Formula, Symmetry, Theory, Result
tetragonal Au2BaO4, "I4_1/a, No. 88", r2SCAN+rVV10, bulk elastic modulus 109 GPa
rhombohedral SSeW, "R3m, No. 160", rev-vdW-DF2, net magnetic moment μ 0.00 μB/atom
Na3GdF6, P21/m, r2SCAN+rVV10, crystallographic density D_x 4.45 g cm⁻³; energy above the lowest-energy combination of other phases 63 meV atom⁻¹; cohesive energy per atom 4.83 eV/atom
AuAlO2, I-4m2, HSE, net magnetic moment μ 0.00 μB/atom